Compound; Space group; System; Method; Result; measured
RbN3; R-3m; -; WC; enthalpy of formation -0.33 eV atom⁻¹; RbN3 (I4/mcm): formation enthalpy = -0.000751 eV/atom
NbRh2Hg; I4/mmm; under biaxial strain of +1% in the (001) plane; BEEF-vdW; mean atomic volume 16.7 Å³/atom; -